Simulation summary

α-cristobalite SiO2(101) with 4.9 single silanols per nm², band of the Si-O stretch of OH bonded to Si (mixed with the motion of the slab's own bonds; the lower in wavenumber of 2 such; one mode per cell) at the reacting site before the step O-HfCl3* + H2O2 → O-HfCl2(OOH)* + HCl (earlier: HfCl4 binds at O-H and loses Cl as HCl), 1.6 nm² cell by HSE06-D3(BJ) (remark: such values missed their lab check in r2SCAN+rVV10) => ν̃_harm 944 cm⁻¹